amorphous SiO2 with 4.1 OH per nm², reaction [C4H9O3P]H* + HfCl4 → [C4H9O3P]HfCl3* + HCl at a full inhibitor layer of butylphosphonic acid (bound by BuPO3H2 + OH* → PC4H10O3* + H2O; 3.4 per nm²), 1.45 nm² cell, gas at 10 Pa by transition-state theory on r²SCAN+rVV10 (remark: not checked against measurements; an unconfirmed saddle; one patch of a glass that a learned potential made; the slab has a lower form; with estimated vibrations) → Arrhenius activation energy for reaction from the adsorbed state (250 °C) 0.86 eV, log₁₀ of the Arrhenius prefactor for the surface reaction starting from the adsorbed state, in s⁻¹, at 250 °C 13.1, lg(k/s⁻¹) for the reaction starting from the adsorbed state, 250 °C 4.8, log10 of the reaction probability per surface collision at 250 °C 0.0